DFT results

Q: What does r2SCAN+rVV10 give for Cs₂MgGeTe₄ [I-42m]?
A: The volume is 37.6 Å³ per atom.

Task: estimate the DFT-r2SCAN result for La₃FeSi₃ [C2/m].
Answer: volume 23.8 Å³ per atom

Task: estimate the DFT-r2SCAN result for V₂FeB₂ [Immm].
Answer: volume 9.4 Å³ per atom

Task: estimate the r2SCAN+rVV10 result for Rb₂EuCl₅ [Pnma].
Answer: volume 28.7 Å³ per atom

Task: estimate the r2SCAN+rVV10 result for La5Ru2Te2 [Cmce].
Answer: volume 29.2 Å³ per atom

Q: What does DFT-r2SCAN give for NiZnGa [P42/mmc]?
A: The volume is 14.7 Å³ per atom.

Q: What does DFT-r2SCAN give for MgCuSi [Imm2]?
A: The volume is 15.1 Å³ per atom.

Q: What does r2SCAN+U+rVV10 give for Rb₂VI₂Cl₄ [I4/mmm]?
A: The volume is 31.1 Å³ per atom.